Calculated properties

1. HfTeS (space group Aem2): HSE06 calculated E_gap 0.33 eV
2. MoTeSe (space group R3m): GW (G₀W₀@r²SCAN) calculated E_gap 1.05 eV
3. Au2KRb3As2 (space group Pm): HSE06 calculated E_gap 1.55 eV
4. Fe5K7S10 (space group C2/c): HSE06 calculated E_gap 2.34 eV
5. NpGaNaO5 (space group C2/c): HSE06 calculated E_gap 3.66 eV
6. Ho4Ba3O9 (space group R32): HSE06 (remark: 4f levels left out) calculated E_gap 4.74 eV
7. TeSO4 (space group Cc): HSE06 calculated E_gap 4.19 eV
8. SrGeV2O8 (space group P-3): HSE06 calculated E_gap 4.81 eV
9. ZnY4C2S (space group P-6m2): r2SCAN calculated E_gap 0.00 eV
10. Y6PtCu2 (space group Immm): r2SCAN calculated E_gap 0.00 eV
11. InAg3Br2Cl6 (space group C2/m): HSE06 calculated E_gap 0.49 eV
12. Cr3Ca3N5 (space group P-1): r2SCAN calculated E_gap 0.00 eV
13. AlCuNa2P2 (space group Ibam): HSE06 calculated E_gap 1.97 eV
14. BiLa5As4 (space group I4/mmm): r²SCAN+rVV10 calculated E_gap 0.00 eV
15. ScNi2AsO6 (space group R3): HSE06 calculated E_gap 4.64 eV
16. Cs2GeF4 (space group P21/m): HSE06 calculated E_gap 5.84 eV
17. C15H18F2O4 (space group P2_1): HSE06 calculated E_gap 5.64 eV
18. Au2CaSrAs2 (space group P-3m1): HSE06 calculated E_gap 0.00 eV
19. La3AgN (space group Pnma): r²SCAN+rVV10 calculated E_gap 0.00 eV
20. CeAgK2Cl8 (space group P-1): HSE06 calculated E_gap 1.65 eV
21. BiInAu2 (space group Pmmn): HSE06 calculated E_gap 0.00 eV
22. AlMnF5 (space group Cmcm): HSE06 calculated E_gap 6.08 eV
23. GaRuNiV (space group I-4m2): r2SCAN calculated E_gap 0.00 eV
24. Ag2K3CsP2 (space group Pm): HSE06 calculated E_gap 1.74 eV
25. Ni3Ga2Te2 (space group R-3m): r2SCAN calculated E_gap 0.00 eV
26. Pa2Cs3O5F2 (space group I4/mmm): HSE06 calculated E_gap 0.64 eV
27. Mg2NaRb2H7 (space group I4/mmm): HSE06 calculated E_gap 4.22 eV
28. AlNaTe2 (space group I-42d): HSE06 calculated E_gap 3.09 eV
29. Zn6Cu5Ir (space group Cmmm): r2SCAN calculated E_gap 0.00 eV
30. MnLiS2 (space group Pnnm): HSE06 calculated E_gap 1.51 eV
31. PuNa2GeS4 (space group P2/m): HSE06 calculated E_gap 0.94 eV
32. EuCaH2Cl2 (space group P4mm): HSE06 calculated E_gap 2.54 eV